When a Sn–Cu defect pair (Sn(Hf)–Cu(i)) in monoclinic HfO2 (energetically preferred configuration in each charge state) is calculated with DD-r²SCAN (remark: not checked against measurements), the transition level above valence band (+2/+1) is 3.07 eV, the pressure coefficient of the transition level's height above the valence band (+2/+1) is 1 meV/GPa and the pressure coefficient of the transition level's depth below the conduction band (+2/+1) is 6 meV/GPa.

When interstitial oxygen in amorphous gallium zinc oxide (Ga:Zn = 2:1) (at a site where it rests at charge 0 as a peroxide ion, with O bonded to Ga at 1.90 Å, and O bonded to Zn at 2.05 Å, Zn at 2.08 Å, Ga at 2.19 Å, Fermi level at the conduction band minimum, against ½O2) is calculated with HSE06 (relaxed in HSE06) (remark: a learned potential made the glass; not checked against measurements, and a related check on crystals missed; one site in one model; includes a lasting rearrangement of the glass), the formation energy (charge -1) is -0.22 eV and the formation energy (charge -2) is -1.77 eV.